GaAsO3 (space group Pcca, no. 54)
functional: r2SCAN meta-GGA
density-of-states mass of conduction electrons: 0.55 m0
effective density of states in the conduction band at room temperature: 1e+19 cm^-3
splitting between the lowest and second-lowest conduction bands: 0.96 eV
effective mass (holes): 1.2 m0
hole density-of-states effective mass: 1.3 m0
effective density of states for holes at room temperature: 3.8e+19 cm^-3

C28H28CoN2O6 (space group P-1)
functional: r2SCAN+rVV10
density-of-states mass of conduction electrons: 4.1 m0
effective density of states in the conduction band at room temperature: 2e+20 cm^-3
energy offset of the next same-spin conduction band: 0.01 eV
energy separation to the opposite-spin conduction band minimum: 0.02 eV
hole density-of-states effective mass: 14 m0
effective density of states for holes at room temperature: 1.3e+21 cm^-3